Calculated properties

- Ba2TaO4 (I4/mmm): r²SCAN density 7.70 g/cm³, cohesive energy 6.39 eV/atom, states at Fermi level 0.29 per eV per atom
- spinel zinc gallate (Fd-3m): r²SCAN density 6.18 g/cm³, energy above competing phases -54 meV/atom, cohesive energy 4.66 eV/atom; vs observed: density 6.1544 g/cm³
- Ca(N3)2 (calcium azide) (Fddd): r²SCAN+rVV10 density 2.28 g/cm³, energy above competing phases 74 meV/atom, cohesive energy 4.69 eV/atom; vs observed: density 2.2 g/cm³
- SrNb7O9 (P4/mmm): r²SCAN density 6.77 g/cm³, energy above competing phases -2 meV/atom, cohesive energy 6.76 eV/atom, states at Fermi level 0.23 per eV per atom
- Y3Ge6N11 (P4bm): r²SCAN density 5.29 g/cm³, energy above competing phases 34 meV/atom, cohesive energy 5.08 eV/atom
- ordered AlSb0.75As0.25 (P-43m): r²SCAN+rVV10 density 4.14 g/cm³, energy above competing phases 25 meV/atom, cohesive energy 3.61 eV/atom
- SmMgTl (P-62m): r²SCAN density 7.98 g/cm³, energy above competing phases -123 meV/atom, states at Fermi level 0.10 per eV per atom
- RbO3 (rubidium ozonide) (P21/c): r²SCAN+U density 3.13 g/cm³, energy above competing phases 0 meV/atom
- PtGe4 (Ccce): r²SCAN density 9.07 g/cm³, energy above competing phases 161 meV/atom, cohesive energy 4.27 eV/atom, states at Fermi level 0.16 per eV per atom
- AlB2-type NbB2 (P6/mmm): r²SCAN density 6.86 g/cm³, energy above competing phases 2 meV/atom, cohesive energy 7.00 eV/atom, states at Fermi level 0.33 per eV per atom; vs observed: density 7 g/cm³ (ε, hexagonal, theoretical density from lattice), cohesive energy 7.05 eV per atom (hexagonal, atomization energy from thermochemical data at 298 K)
- ullmannite-type IrSbS: r²SCAN+rVV10 density 10.37 g/cm³, energy above competing phases -119 meV/atom, cohesive energy 5.09 eV/atom; vs observed: density 10.5 g/cm³ (tolovkite)
- HfTiAl (P63/mmc): r²SCAN density 7.75 g/cm³, energy above competing phases 19 meV/atom, cohesive energy 5.22 eV/atom, states at Fermi level 0.86 per eV per atom